First-principles data

monoclinic ZrO2 [P21/c], Si on Zr's site next to interstitial F, charge -1, C1 symmetry; r2SCAN meta-GGA; silicon–fluorine bond distance in the defect center 1.538 Å; total spin magnetic moment 0 μB